{"formula": "tetragonal AlCuSc2", "sg": "#123", "xc": "r2SCAN", "shear modulus [GPa]": 50.0, "Young's modulus [GPa]": 126, "Poisson ratio": 0.26, "density [g/cm³]": 4.11, "hydrostatic bulk modulus [GPa]": 87.7, "universal anisotropy index": 1.2}
{"formula": "tetragonal I4Rb2Te", "sg": "#139", "xc": "r²SCAN+rVV10", "nearest neighbours (Te–I) [Å]": 2.98, "nearest neighbours (Rb–I) [Å]": 3.74}
{"formula": "monoclinic Pu2Se3Th", "sg": "#12", "xc": "r²SCAN+rVV10", "resistivity times mean free path along worst axis [×10⁻¹⁶ Ω m²]": 83.5}
{"formula": "orthorhombic Te4Y3", "sg": "#55", "xc": "r²SCAN+rVV10", "interband ε2 (0.5 eV)": 1.7, "interband ε2 (0.75 eV)": 5.1, "interband ε2 (1 eV)": 4.9, "interband ε2 (1.25 eV)": 3.8, "interband ε2 (1.5 eV)": 2.9, "interband ε2 (2 eV)": 1.2}